First-principles data

When Hf on Si's site in MoSi2 (I4/mmm) (rich limits set by the pure elements or spontaneous vacancies, ignoring other compounds) is calculated with PBEsol on r2SCAN geometries (remark: not checked against measurements; may not be converged with the cell's size), the dissolution energy of Hf from bulk Hf (Mo-rich) is 1.04 eV and the dissolution energy of Hf from bulk Hf (Si-rich) is 1.94 eV.
When Os on the Ta site in TaSi2 (tantalum disilicide) (P6222, hexagonal) is calculated with r2SCAN (remark: not checked against measurements), the solution energy of Os relative to bulk Os and bulk Ta is 1.30 eV.
We ran r2SCAN on Pd on the Ta site in Ta2AlC (P63/mmc, hexagonal) (remark: not checked against measurements) and found that its solution energy of Pd relative to bulk Pd and bulk Ta is 1.85 eV.
We ran r2SCAN on an interstitial Co atom in Mo3Si (trimolybdenum silicide) (Pm-3n, cubic) (remark: not checked against measurements) and found that its solution energy of Co relative to bulk Co is 4.73 eV.
We ran rev-vdW-DF2 on r2SCAN+rVV10 geometries on one H2O molecule in a-GeS2 (most stable location in one simulation box, center-to-nearest-atom distance in undisturbed glass: 2.44 Å, shortest contact: O···Ge 1.91 Å) (remark: not checked against measurements; a learned potential made the glass; bonds of the glass change) and found that its incorporation energy relative to the isolated gas species (negative if bound) is -0.47 eV.
We ran r2SCAN on vanadium interstitial in amorphous Pd80Si20 (relaxed from the largest voids, site-averaged) (remark: not checked against measurements; a learned potential made the glass) and found that its solution energy referenced to bulk V is 0.21 eV and its E_sol at the saddle point of the easiest hop, referenced to bulk V is 1.12 eV.
When Si on the Mo site in Mo3Al (Pm-3n, cubic) is calculated with PBEsol on r2SCAN geometries (remark: not checked against measurements), the solution energy of Si relative to bulk Si and bulk Mo is 0.88 eV.
We ran r2SCAN on Ga on the C site in NbC (niobium carbide) (Fm-3m, cubic) (Δμ_i ≤ 0 and vacancy E_f ≥ 0 as the only bounds on the rich limits, no limits from other compounds) (remark: not checked against measurements) and found that its dissolution energy of Ga from bulk Ga (Nb-rich) is 3.66 eV and its dissolution energy of Ga from bulk Ga (C-rich) is 3.73 eV.